Calculated properties

BaIn2Sn8 [C2/m, #12] by DFT-r2SCAN -> unscreened intraband plasma energy 4.78 eV, minimum unscreened plasma energy over polarizations 3.19 eV, lowest plasmon energy 11.78 eV, localised surface plasmon Q factor (−ε1/ε2) for 633 nm light 0.58, αs (opaque sample) 27 %, daylight transmittance of a 10 nm film 14 %
La8As3Te4Se [R-3m, #166] by r2SCAN+rVV10 -> unscreened intraband plasma energy 3.00 eV, minimum unscreened plasma energy over polarizations 2.55 eV, lowest plasmon energy 1.53 eV, width of the transparency window above the plasmon 0.00 eV, αs (opaque sample) 61 %, daylight transmittance of a 10 nm film 67 %
La2Cu2Zn [C2/c, #15] by DFT-r2SCAN -> unscreened intraband plasma energy 2.93 eV, minimum unscreened plasma energy over polarizations 2.58 eV, lowest plasmon energy 11.69 eV, localised surface plasmon Q factor (−ε1/ε2) for 633 nm light 0.71, αs (opaque sample) 33 %, daylight transmittance of a 10 nm film 29 %
Y2Au2In3 [C2/m] by DFT-r2SCAN -> unscreened intraband plasma energy 4.02 eV, minimum unscreened plasma energy over polarizations 3.41 eV, lowest plasmon energy 11.96 eV, localised surface plasmon Q factor (−ε1/ε2) for 633 nm light 0.31, αs (opaque sample) 38 %, daylight transmittance of a 10 nm film 25 %
Ba2SrGa2Al3 [P6_3/mmc, #194] by DFT-r2SCAN -> unscreened intraband plasma energy 2.89 eV, lowest plasmon energy 10.97 eV, αs (opaque sample) 48 %, daylight transmittance of a 10 nm film 23 %, spectral extent of optical hyperbolicity 0.00 eV, average interband ε₂ between 800 and 2500 nm 21
Y6AuSe3S2 [C2/m, #12] by DFT-r2SCAN -> unscreened intraband plasma energy 2.42 eV, minimum unscreened plasma energy over polarizations 2.21 eV, lowest plasmon energy 16.43 eV, localised surface plasmon Q factor (−ε1/ε2) for 633 nm light 0.48, αs (opaque sample) 49 %, daylight transmittance of a 10 nm film 51 %
LaRu3Si7 [R-3c] by DFT-r2SCAN -> unscreened intraband plasma energy 2.25 eV, minimum unscreened plasma energy over polarizations 2.09 eV, lowest plasmon energy 17.72 eV, αs (opaque sample) 53 %, daylight transmittance of a 10 nm film 25 %, spectral extent of optical hyperbolicity 0.00 eV
Ba2Se [P-3m1, #164] by r2SCAN+rVV10 -> unscreened intraband plasma energy 1.13 eV, minimum unscreened plasma energy over polarizations 0.92 eV, lowest plasmon energy 8.40 eV, αs (opaque sample) 78 %, daylight transmittance of a 10 nm film 82 %, spectral extent of optical hyperbolicity 0.00 eV
HfNbN2 [Pbcm, #57] by DFT-r2SCAN -> unscreened intraband plasma energy 3.78 eV, minimum unscreened plasma energy over polarizations 1.76 eV, lowest plasmon energy 1.86 eV, width of the transparency window above the plasmon 0.00 eV, αs (opaque sample) 53 %, daylight transmittance of a 10 nm film 35 %
Ti2NbMo2 [R-3m, #166] by DFT-r2SCAN -> unscreened intraband plasma energy 4.08 eV, minimum unscreened plasma energy over polarizations 3.97 eV, lowest plasmon energy 10.59 eV, localised surface plasmon Q factor (−ε1/ε2) for 633 nm light 0.05, αs (opaque sample) 36 %, daylight transmittance of a 10 nm film 18 %
NiZn4 [I4/m, #87] by DFT-r2SCAN -> unscreened intraband plasma energy 6.47 eV, minimum unscreened plasma energy over polarizations 6.34 eV, lowest plasmon energy 13.16 eV, localised surface plasmon Q factor (−ε1/ε2) for 633 nm light 0.28, αs (opaque sample) 31 %, daylight transmittance of a 10 nm film 16 %
Pd3Ag4Au2 [C2/m] by DFT-r2SCAN -> unscreened intraband plasma energy 5.81 eV, minimum unscreened plasma energy over polarizations 5.13 eV, localised surface plasmon Q factor (−ε1/ε2) for 633 nm light 0.49, αs (opaque sample) 34 %, daylight transmittance of a 10 nm film 31 %, spectral extent of optical hyperbolicity 0.00 eV
MnCoGe [P-62m, #189] by DFT-r2SCAN -> unscreened intraband plasma energy 3.39 eV, minimum unscreened plasma energy over polarizations 3.16 eV, lowest plasmon energy 20.50 eV, αs (opaque sample) 45 %, daylight transmittance of a 10 nm film 15 %, spectral extent of optical hyperbolicity 0.00 eV
CrB-type scandium monosilicide [Cmcm, #63] by DFT-r2SCAN -> unscreened intraband plasma energy 4.00 eV, minimum unscreened plasma energy over polarizations 2.37 eV, lowest plasmon energy 16.32 eV, αs (opaque sample) 50 %, daylight transmittance of a 10 nm film 31 %, spectral extent of optical hyperbolicity 0.42 eV
TiCo4Ge6 [I-42m, #121] by DFT-r2SCAN -> unscreened intraband plasma energy 2.70 eV, minimum unscreened plasma energy over polarizations 2.29 eV, lowest plasmon energy 18.82 eV, αs (opaque sample) 51 %, daylight transmittance of a 10 nm film 23 %, spectral extent of optical hyperbolicity 0.00 eV
NbIr2Pt [P4/mmm] by DFT-r2SCAN -> unscreened intraband plasma energy 5.06 eV, minimum unscreened plasma energy over polarizations 4.98 eV, lowest plasmon energy 13.33 eV, αs (opaque sample) 39 %, daylight transmittance of a 10 nm film 8 %, spectral extent of optical hyperbolicity 0.00 eV
Cu2SF [Imma] by DFT-r2SCAN -> unscreened intraband plasma energy 3.42 eV, minimum unscreened plasma energy over polarizations 1.60 eV, lowest plasmon energy 2.78 eV, width of the transparency window above the plasmon 1.43 eV, localised surface plasmon Q factor (−ε1/ε2) for 633 nm light 0.65, αs (opaque sample) 53 %
LaMgSnBi [Pmmm] by r2SCAN+rVV10 -> unscreened intraband plasma energy 6.66 eV, minimum unscreened plasma energy over polarizations 5.62 eV, lowest plasmon energy 12.57 eV, localised surface plasmon Q factor (−ε1/ε2) for 633 nm light 0.62, αs (opaque sample) 31 %, daylight transmittance of a 10 nm film 35 %
LaRhCN [P4/nmm, #129] by DFT-r2SCAN -> unscreened intraband plasma energy 4.29 eV, lowest plasmon energy 13.54 eV, αs (opaque sample) 57 %, daylight transmittance of a 10 nm film 43 %, spectral extent of optical hyperbolicity 0.00 eV, average interband ε₂ between 800 and 2500 nm 11
Sr2LaN2 [R-3m, #166] by r2SCAN+rVV10 -> unscreened intraband plasma energy 2.15 eV, minimum unscreened plasma energy over polarizations 0.34 eV, lowest plasmon energy 0.95 eV, interband absorption edge 1.19 eV, width of the transparency window above the plasmon 0.24 eV, αs (opaque sample) 74 %
AuZnAl4 [P4/mmm, #123] by DFT-r2SCAN -> unscreened intraband plasma energy 5.78 eV, minimum unscreened plasma energy over polarizations 5.02 eV, lowest plasmon energy 15.57 eV, αs (opaque sample) 40 %, daylight transmittance of a 10 nm film 19 %, spectral extent of optical hyperbolicity 0.00 eV
Hf6NiP2 [P-62m] by DFT-r2SCAN -> unscreened intraband plasma energy 3.46 eV, minimum unscreened plasma energy over polarizations 2.05 eV, lowest plasmon energy 19.07 eV, localised surface plasmon Q factor (−ε1/ε2) for 633 nm light 0.03, αs (opaque sample) 45 %, daylight transmittance of a 10 nm film 24 %
Ni6Ge2B [P-62m, #189] by DFT-r2SCAN -> unscreened intraband plasma energy 4.16 eV, minimum unscreened plasma energy over polarizations 3.71 eV, lowest plasmon energy 15.87 eV, αs (opaque sample) 45 %, daylight transmittance of a 10 nm film 23 %, spectral extent of optical hyperbolicity 0.00 eV
Ti5MoFe4 [P4/mmm, #123] by DFT-r2SCAN -> unscreened intraband plasma energy 4.20 eV, minimum unscreened plasma energy over polarizations 2.76 eV, lowest plasmon energy 10.33 eV, αs (opaque sample) 41 %, daylight transmittance of a 10 nm film 12 %, spectral extent of optical hyperbolicity 0.00 eV
Ag2In5 [I4/mmm] by DFT-r2SCAN -> unscreened intraband plasma energy 8.05 eV, minimum unscreened plasma energy over polarizations 7.09 eV, lowest plasmon energy 10.59 eV, localised surface plasmon Q factor (−ε1/ε2) for 633 nm light 2.5, αs (opaque sample) 11 %, daylight transmittance of a 10 nm film 16 %
ScMgZn4 [F-43m, #216] by DFT-r2SCAN -> unscreened intraband plasma energy 5.49 eV, lowest plasmon energy 12.85 eV, localised surface plasmon Q factor (−ε1/ε2) for 633 nm light 0.99, αs (opaque sample) 31 %, daylight transmittance of a 10 nm film 23 %, average interband ε₂ between 800 and 2500 nm 47
YbAu [Pm-3m] by DFT-r2SCAN -> unscreened intraband plasma energy 5.46 eV, lowest plasmon energy 7.05 eV, localised surface plasmon Q factor (−ε1/ε2) for 633 nm light 1.2, αs (opaque sample) 32 %, daylight transmittance of a 10 nm film 54 %, average interband ε₂ between 800 and 2500 nm 45
YNi4In [Cmmm, #65] by DFT-r2SCAN -> unscreened intraband plasma energy 4.09 eV, lowest plasmon energy 13.18 eV, localised surface plasmon Q factor (−ε1/ε2) for 633 nm light 0.53, αs (opaque sample) 35 %, daylight transmittance of a 10 nm film 28 %, spectral extent of optical hyperbolicity 0.00 eV
Fe2MnGa [I4/mmm] by DFT-r2SCAN -> unscreened intraband plasma energy 2.52 eV, minimum unscreened plasma energy over polarizations 1.99 eV, lowest plasmon energy 17.84 eV, αs (opaque sample) 42 %, daylight transmittance of a 10 nm film 19 %, spectral extent of optical hyperbolicity 0.00 eV
Zr2Ti3Si4 [P2_1/c, #14] by DFT-r2SCAN -> unscreened intraband plasma energy 2.83 eV, minimum unscreened plasma energy over polarizations 2.43 eV, lowest plasmon energy 18.12 eV, αs (opaque sample) 48 %, daylight transmittance of a 10 nm film 26 %, spectral extent of optical hyperbolicity 0.00 eV
Sc3Zn4Ga4 [Immm] by DFT-r2SCAN -> unscreened intraband plasma energy 4.61 eV, minimum unscreened plasma energy over polarizations 3.92 eV, lowest plasmon energy 14.41 eV, αs (opaque sample) 42 %, daylight transmittance of a 10 nm film 23 %, spectral extent of optical hyperbolicity 0.00 eV
Zr3Ni8Cu [R3m, #160] by DFT-r2SCAN -> unscreened intraband plasma energy 2.30 eV, minimum unscreened plasma energy over polarizations 1.78 eV, lowest plasmon energy 10.37 eV, localised surface plasmon Q factor (−ε1/ε2) for 633 nm light 0.29, αs (opaque sample) 36 %, daylight transmittance of a 10 nm film 20 %